Calculated properties

We ran r2SCAN meta-GGA on Co2LaLu3Sn5 (Cm) and found that its mean distance from Lu to its 10 nearest neighbours is 3.209 Å and its mean distance from La to its 10 nearest neighbours is 3.325 Å.